With r2SCAN, we obtain for Ti4Ir2Si3Ge (Cm) a formation energy of -0.90 eV per atom.
Calculations on Sc3Ti3P2As3Sb (Cm) with HSE12s yield a density of states within about 0.4 eV of the Fermi level of 0.342 states/eV per atom.